Crystal & Symmetry & Functional & Result \\
\hline
cubic AlFeTa$_{6}$ & #200 & r2SCAN+SOC & Fe orbital moment for magnetization along the a axis 0.068 μ_B \\
Ti6CoRh & I4/mmm & r2SCAN & E$_{form}$ -0.30 eV atom⁻¹ \\
orthorhombic ScZn$_{3}$ & #63 & r2SCAN & L* value 81; CIE 1976 a* coordinate 3; color parameter b* 7; colour coordinate C* (CIELAB) 7 \\
Mg3VO4 & Pm-3m & HSE06 & theoretical E$_{gap}$ 2.84 eV \\
Rb3PuF7 & Cm & r2SCAN & magnetic moment at the Pu site 3.53 μ_B \\
Sr4Mg3Rh2 & C2/m & r2SCAN & mean net atomic charge of Sr from Bader analysis 1.08 e; mean net atomic charge of Mg from Bader analysis 0.57 e; mean net atomic charge of Rh from Bader analysis -3.01 e \\
tetragonal BiSn$_{2}$Sr$_{2}$ & #127 & r2SCAN+rVV10 & L* value 80; CIE 1976 a* coordinate -1; color parameter b* 7; colour coordinate C* (CIELAB) 7 \\
monoclinic InO$_{4}$VZn & #12 & r2SCAN+U & E$_{form}$ -2.05 eV atom⁻¹ \\
orthorhombic AgBr$_{5}$GeK$_{2}$ & #36 & r2SCAN+rVV10 & theoretical E$_{gap}$ 2.13 eV \\
monoclinic F$_{4}$MoO & #14 & r2SCAN+rVV10 & second-order elastic constant C$_{46}$ -0.7 GPa \\
rhombohedral ordered Cd$_{0.8}$Zn$_{0.2}$Te & #160 & r2SCAN shifted to the HSE06 gap+SOC & theoretical absorption onset energy minus bandgap 0.16 eV; photon energy at which the direct absorption coefficient reaches 10 μm⁻¹ 2.83 eV; optical absorption coefficient for vertical transitions at a wavelength of 589 nm 3.9 per μm; limiting efficiency of a 0.5-micrometre-thick solar cell based on the direct absorption spectrum 28.6 % \\
monoclinic LiO$_{5}$Pa$_{2}$ & #15 & r2SCAN & magnetic moment at the Pa site 0.39 μ_B \\